Compound  Case  Theory  Remark  Closest bonding distance of adsorbate Mo to surface Co [angstrom]
Mo(NtBu)2(NMe2)2 adsorbed on bare Co(0001)  coverage 0.68 per nm², intact  rev-vdW-DF2  partly dissociated, with a bond stretched by over 18%  2.28